DFT results

Within PBEsol, a neutral vacancy in copper [Fm3̄m] (27-atom supercell, elemental reference states) is found to have a formation energy E_f of 1.14 eV. In experiments on Cu (fcc, Fm-3m), the vacancy formation energy is 1.24 eV (positron annihilation).

A neutral Na vacancy (14-fold site) in NaPt₃B [P6/mmm] (30-atom supercell, elemental reference states) was studied in r²SCAN+D3(BJ)-ATM, where its formation energy E_f equals 1.83 eV.

Within optB88-vdW, a neutral Al vacancy (next to 2 Ga and 1 Ge) in Sr₂GaAl₂Ge [Pmm2] (24-atom supercell, elemental reference states) (remark: doubtful: it includes the strain energy of another functional's geometry) is found to have a formation energy E_f of 1.49 eV.

Within rSCAN, a neutral Pb self-interstitial in PbCdSnTe₃ [P3m1] (24-atom supercell, elemental reference states) (remark: doubtful: it includes the strain energy of another functional's geometry) is found to have a formation energy E_f of 1.54 eV.

A neutral Nb vacancy in Nb2CN [R-3m] (28-atom cell, from the pure elements) was studied in PET-MAD-S 1.6 (machine-learned potential), where its formation energy E_f equals 2.45 eV.

Within r2SCAN, a neutral Te self-interstitial in WSTe [P3m1] (36-atom supercell, elemental reference states) (remark: doubtful: it includes the strain energy of another functional's geometry) is found to have a formation energy E_f of 3.14 eV.

A neutral Al-on-Ga antisite in GaAl3P2As2 [P1] (32-atom cell, from the pure elements) was studied in PET-OMAD-S (machine-learned potential), where its formation energy E_f equals -0.30 eV.

Within Tersoff (force field), a neutral vacancy in diamond-cubic germanium [Fd3̄m] (32-atom supercell, elemental reference states) is found to have a formation energy E_f of 3.60 eV. In experiments on Ge (Fd-3m), the vacancy formation energy is 192.9 kJ/mol.

Within PET-OMat-S (machine-learned potential), a neutral Cd self-interstitial in rocksalt cadmium sulphide [Fm3̄m] (32-atom supercell, S-rich conditions) is found to have a formation energy E_f of 2.98 eV.

A neutral O vacancy in rutile GeO2 [P42/mnm] (24-atom cell, O-rich) was studied in LAK (remark: doubtful: it includes the strain energy of another functional's geometry), where its formation energy E_f equals 5.17 eV.

A neutral P vacancy (site 7 of 8) in In2GaAlP4 [Cm] (32-atom cell, from the pure elements) was studied in MACE-MPA-0 (machine-learned potential), where its formation energy E_f equals 1.80 eV.

Within PBE, a neutral Bi antisite on the Sb site in monoclinic bismuth antimonate [C2/c] (36-atom supercell, elemental reference states) is found to have a formation energy E_f of 2.35 eV.

A neutral O self-interstitial in MgZn₂O₃ [Cm] (36-atom supercell, elemental reference states) was studied in PBEsol, where its formation energy E_f equals 1.35 eV.

A neutral W vacancy in a sheet of tungsten telluride (36-atom supercell, W-rich conditions) was studied in PET-OMAD-S (machine-learned potential), where its formation energy E_f equals 1.91 eV.

Within AM05, a neutral Zn vacancy (6-fold site) in Ti₃Zn₃N [Fd3̄m] (28-atom supercell, elemental reference states) (remark: doubtful: it includes the strain energy of another functional's geometry) is found to have a formation energy E_f of 1.73 eV.

Within r2SCAN, a neutral O vacancy (site 3 of 4) in CdZn3O4 [P3m1] (32-atom cell, from the pure elements) (remark: doubtful: it includes the strain energy of another functional's geometry) is found to have a formation energy E_f of 4.29 eV.